Crystal & Space group & Case & Theory & Remark & E$_{form}$ [eV atom⁻¹] & expt. \\
\hline
Co3 Ge3 Pt1 Si1 & Pm, No. 6 & - & r2SCAN & doubtful: it includes the strain energy of another functional's geometry & -0.24 & - \\
1T-zirconium diselenide & P$\bar{3}$m1, No. 164 & - & r²SCAN+rVV10 & doubtful: it includes the strain energy of another functional's geometry & -1.57 & - \\
strontium manganese arsenide SrMn$_{2}$As$_{2}$ & P$\bar{3}$m1, No. 164 & spins ferromagnetic & LDA & doubtful: it includes the strain energy of another functional's geometry & -0.37 & - \\
Pb2 S1 Se2 Sn2 Te1 & P4/mmm, No. 123 & - & PET-OMat-S (machine-learned potential) & - & -0.43 & - \\
Mg-Ti compound Mg$_{7}$Ti & Fm$\bar{3}$m, No. 225 & - & PBE & - & 0.08 & - \\
copper tin antimonide Cu$_{4}$SnSb$_{10}$ & R3m, No. 160 & - & LDA & - & 0.36 & - \\
LiAgF2 & Pmn21 & - & PET-MAD-S 1.6+D3(BJ) (machine-learned potential) & - & -2.13 & - \\
In1 K1 P2 S7 & C2, No. 5 & - & r2SCAN & doubtful: it includes the strain energy of another functional's geometry & -0.66 & - \\
Cd-Sm-Pd compound CdSmPd & P$\bar{6}$2m, No. 189 & - & PBEsol & - & -0.61 & - \\
In2 S1 Se1 & P3m1, No. 156 & P3m1 order with 33% unlike pairs & MACE-MPA-0+D3(BJ) (machine-learned potential) & - & -0.55 & - \\
rock-salt lanthanum phosphide & Fm$\bar{3}$m, No. 225 & - & PBE & - & -1.59 & formation enthalpy -72.2 kcal/mol (NaCl type) \\
molybdenum ruthenium phosphide Mo$_{3}$Ru$_{3}$P$_{2}$ & Pm, No. 6 & - & PET-OMat-S (machine-learned potential) & - & -0.15 & - \\
zirconium tantalum nitride ZrTa$_{2}$N$_{3}$ & P$\bar{3}$m1, No. 164 & - & PBEsol & - & -1.41 & - \\
LiIn & Pm-3m & - & PBEsol+SOC & - & -0.31 & - \\
Mg2GeSiO6 & Cc & - & r2SCAN & doubtful: it includes the strain energy of another functional's geometry & -2.73 & - \\
Mg2ZrTiO6 & P4mm & - & PBEsol & - & -2.86 & - \\